Simulation summary

With r²SCAN+rVV10, we obtain for BiSbSeTe$_2$ (P2/m, monoclinic) (-1.5% uniaxial strain along [010]) an average volume per atom of 32 A^3/atom.